| crystal | space group | method | wavelength (dip in reflectance) [nm] | reflectance (dip in reflectance) [%] |
|---|---|---|---|---|
| Au3 Ca4 Si1 | Pmm2 | r²SCAN | 460 | 35 |
| Ga2 In1 La3 | P4/mmm | r²SCAN | 630 | 58 |
| MgTaCoRu | F-43m | r²SCAN | 490 | 47 |
| Pt6 Rh1 Sc1 | P4/mmm | r²SCAN | 630 | 61 |
| Ni2CuAl3 | P4/mmm | r²SCAN | 710 | 39 |
| Ga3 Pt2 Rh1 Sc3 | P-62m | r²SCAN | 440 | 45 |
| Ba1 Pd4 Sn12 | Im-3 | r²SCAN | 640 | 64 |
| Ge1 Pt1 Sr1 | P-6m2 | r²SCAN | 400 | 33 |